Crystal; System; Theory; Remark; Result
Ru (0001), bare; "(cyclopentadienyl)tris(dimethylamido)hafnium adsorbed on a full inhibitor layer of benzenethiol (bound by PhSH → C6H5S* + ½ H2; 1.9 per nm²), A = 1.57 nm², P = 10 Pa"; transition-state theory on rev-vdW-DF2//r²SCAN+rVV10; "not checked against measurements; with estimated vibrations"; log10 of the equilibrium fractional coverage by the intact molecule at 250 °C, ignoring reactions -8.8
Cu (111), bare; "(cyclopentadienyl)trimethoxohafnium adsorbed on a full inhibitor layer of aniline (bound by aniline → C6H6N* + ½ H2; 5.4 per nm²), less one molecule per cell,, A = 1.48 nm², P = 10 Pa"; transition-state theory on optB88-vdW//r²SCAN+rVV10; "not checked against measurements; with estimated vibrations"; log10 of the equilibrium fractional coverage by the intact molecule at 250 °C, ignoring reactions -8.2
hydroxyl-covered (-111) face of monoclinic-phase HfO2 with 2.3 singly coordinated and 2.3 bridging OH species per nm²; "HfCl4 adsorbed on a full inhibitor layer of butanethiol (bound by BuSH + OH* → C4H9S* + H2O; 3.8 per nm²), A = 1.31 nm², P = 10 Pa"; transition-state theory on rev-vdW-DF2//r²SCAN+rVV10; "not checked against measurements; it binds more strongly between the inhibitors; rates may be too high at low temperature; with estimated vibrations"; log10 of the equilibrium fractional coverage by the intact molecule at 250 °C, ignoring reactions -7.3
NH-covered TiN(111) with one group on every site that the next nitrogen layer would occupy; tetrakis(ethylmethylamido)hafnium adsorbed, A = 1.47 nm², P = 10 Pa; transition-state theory on rev-vdW-DF2//r²SCAN+rVV10; not checked against measurements; log10 of the equilibrium fractional coverage by the intact molecule at 250 °C, ignoring reactions -8.7
W (110), bare; "ZrCl4 adsorbed on a full inhibitor layer of butanethiol (bound by BuSH → C4H9S* + ½ H2; 6.1 per nm²), A = 1.48 nm², P = 10 Pa"; transition-state theory on rev-vdW-DF2//r²SCAN+rVV10; "not checked against measurements; with estimated vibrations"; log10 of the equilibrium fractional coverage by the intact molecule at 250 °C, ignoring reactions -9.8
amorphous SiO2 surface bearing 4.1 OH groups per nm²; "MoCl5 adsorbed on a full inhibitor layer of phenol (bound by phenol + OH* → C6H5O* + H2O; 4.1 per nm²), less one molecule per cell,, A = 1.45 nm², P = 10 Pa"; transition-state theory on HSE06-D3(BJ)//r²SCAN+rVV10; "not checked against measurements; one patch of a glass that a learned potential made; the slab has a lower form; with estimated vibrations"; log10 of the equilibrium fractional coverage by the intact molecule at 400 °C, ignoring reactions -7.5
bare Mo(110); "MoCl5 adsorbed on a full inhibitor layer of 1-hexene (bound by BuCHCH2 → BuCHCH2*; 3.3 per nm²), less one molecule per cell,, 1.54 nm² cell, gas at 10 Pa"; transition-state theory on optB88-vdW//r²SCAN+rVV10; "not checked against measurements; the inhibitors move aside, over an unknown barrier; with estimated vibrations"; log10 of the equilibrium fractional coverage by the intact molecule at 400 °C, ignoring reactions 0.0
wurtzite CoO(0001) with 5.7 bridging OH per nm² (a model of cobalt's native oxide), carrying the product of MoO2Cl2 → MoO2Cl* + Cl*; H2 adsorbed, 1.40 nm² cell, gas at 10 Pa; transition-state theory on optB88-vdW//r²SCAN+rVV10; "not checked against measurements; this method nearly closes the oxide's gap"; log10 of the equilibrium fractional coverage by the intact molecule at 250 °C, ignoring reactions -7.7
amorphous Si3N4 with 4.3 NH2 and 4.3 NH per nm²; "bis(cyclopentadienyl)dihydridomolybdenum adsorbed on a full inhibitor layer of acetic acid (bound by AcOH + NH2* → C2H3O2* + NH3; 4.3 per nm²), less one molecule per cell,, 1.16 nm² cell, gas at 10 Pa"; transition-state theory on optB88-vdW//r²SCAN+rVV10; "not checked against measurements; one patch of a glass that a learned potential made; the slab has a lower form; with estimated vibrations"; log10 of the equilibrium fractional coverage by the intact molecule at 250 °C, ignoring reactions -3.9